Formula, Space group, System, Functional, Result, expt.
tetragonal Al2GaRe, "P42/mnm, no. 136", -, r2SCAN, magnetization M 0.00 μB per atom, -
ThScIn2Sn4, P4/mmm, -, r2SCAN+rVV10, mass density 8.22 g/cm^3; E_compound − E_competing phases 39 meV per atom; crystal binding energy relative to isolated atoms 4.12 eV/atom; total DOS at the Fermi energy 0.49 per eV per atom, -
orthorhombic GeN2Zn, -, -, r2SCAN with independent particles and HSE06's gap, IPA optical dielectric constant 5.01; Abbe's number 23.5; spread of the absorption onset energy E_onset between polarisations 0.09 eV; abs. coeff. (589 nm) 0.00 per μm, -
monoclinic BaNb2O7Rb2, "C2/m, no. 12", -, r2SCAN, mean atomic volume 15.5 A^3/atom, -
orthorhombic GeIr, "Pnma, no. 62", -, r2SCAN, mass density 14.08 g/cm^3; E_compound − E_competing phases -15 meV per atom; crystal binding energy relative to isolated atoms 5.84 eV/atom; total DOS at the Fermi energy 0.51 per eV per atom, -
orthorhombic GeMoRu, "Pnma, no. 62", non-spin-polarized, r2SCAN, ΔEf -0.07 eV/atom, -
monoclinic Cl7Hg2Nb, "Cc, no. 9", -, r2SCAN, mean atomic volume 28.3 A^3/atom, -
tetragonal Cl5KPb2, "I4/mcm, no. 140", -, r2SCAN+rVV10, mass density 4.89 g/cm^3; E_compound − E_competing phases 13 meV per atom; crystal binding energy relative to isolated atoms 3.39 eV/atom, "Cl5KPb2 (monoclinic, P21/c): density 4.63 g/cm³"
trigonal AsIMg2, "P3m1, no. 156", -, HSE06, calculated electronic band gap 2.40 eV, -
trigonal GeLi2Te2, "P-3m1, no. 164", -, r2SCAN+rVV10, minimum optical phonon frequency at q = 0 22 cm⁻¹; highest zone-centre phonon wavenumber with the longitudinal-optical (LO) correction 339 cm⁻¹, -
CaZnSb2, I4/mmm, -, r2SCAN+rVV10, mass density 5.72 g/cm^3; E_compound − E_competing phases 22 meV per atom; crystal binding energy relative to isolated atoms 2.98 eV/atom; total DOS at the Fermi energy 0.13 per eV per atom, -
3R-Cl2Zr, -, -, rev-vdW-DF2, magnetization M 0.00 μB per atom, -